Computed values

rhombohedral Ca$_{3}$PN (R$\bar{3}$c, no. 167) / a symmetry test for piezoelectricity / largest ratio of the squared effective piezoelectric coefficient e$_{31}$,f to the absolute permittivity: 0.0 GPa / piezoelectric d coefficient for hydrostatic loading: 0.0 pC/N / largest shear component of the piezoelectric tensor d$_{ij}$: 0.0 pC/N / k²_max (thickness-shear mode): 0.0 %
trigonal Sr$_{6}$MgH$_{12}$Br$_{2}$ (P$\bar{3}$, no. 147) / a symmetry test for piezoelectricity / largest ratio of the squared effective piezoelectric coefficient e$_{31}$,f to the absolute permittivity: 0.0 GPa / piezoelectric d coefficient for hydrostatic loading: 0.0 pC/N / largest shear component of the piezoelectric tensor d$_{ij}$: 0.0 pC/N / k²_max (thickness-shear mode): 0.0 %
orthorhombic SrAcAlO$_{4}$ (Cmcm, no. 63) / a symmetry test for piezoelectricity / largest ratio of the squared effective piezoelectric coefficient e$_{31}$,f to the absolute permittivity: 0.0 GPa / piezoelectric d coefficient for hydrostatic loading: 0.0 pC/N / largest shear component of the piezoelectric tensor d$_{ij}$: 0.0 pC/N / k²_max (thickness-shear mode): 0.0 %
Na2ScIO6 (R-3) / a symmetry test for piezoelectricity / largest ratio of the squared effective piezoelectric coefficient e$_{31}$,f to the absolute permittivity: 0.0 GPa / piezoelectric d coefficient for hydrostatic loading: 0.0 pC/N / largest shear component of the piezoelectric tensor d$_{ij}$: 0.0 pC/N / k²_max (thickness-shear mode): 0.0 %
cubic perovskite LiBaF$_{3}$ / a symmetry test for piezoelectricity / largest ratio of the squared effective piezoelectric coefficient e$_{31}$,f to the absolute permittivity: 0.0 GPa / piezoelectric d coefficient for hydrostatic loading: 0.0 pC/N / largest shear component of the piezoelectric tensor d$_{ij}$: 0.0 pC/N / k²_max (thickness-shear mode): 0.0 %
SrMgF4 (Cmc21) / PBEsol / largest ratio of the squared effective piezoelectric coefficient e$_{31}$,f to the absolute permittivity: 23.2 GPa
NaLi3Zn2Cl8 (P21/m) / a symmetry test for piezoelectricity / largest ratio of the squared effective piezoelectric coefficient e$_{31}$,f to the absolute permittivity: 0.0 GPa / piezoelectric d coefficient for hydrostatic loading: 0.0 pC/N / largest shear component of the piezoelectric tensor d$_{ij}$: 0.0 pC/N / k²_max (thickness-shear mode): 0.0 %
rhombohedral Na$_{3}$Sb(AsF$_{6}$)$_{2}$F$_{6}$ (R$\bar{3}$, no. 148) / a symmetry test for piezoelectricity / largest ratio of the squared effective piezoelectric coefficient e$_{31}$,f to the absolute permittivity: 0.0 GPa / piezoelectric d coefficient for hydrostatic loading: 0.0 pC/N / largest shear component of the piezoelectric tensor d$_{ij}$: 0.0 pC/N / k²_max (thickness-shear mode): 0.0 %